First-principles data

r2SCAN+rVV10 gives monoclinic Ta$_{2}$MoReS$_{4}$Te$_{4}$ in Pm, no. 6 (remark: doubtful: it includes the strain energy of another functional's geometry) an energy of mixing from Mo3ReS4Te4 and Ta3ReS4Te4 in the Pm structure of -25.63 meV/atom.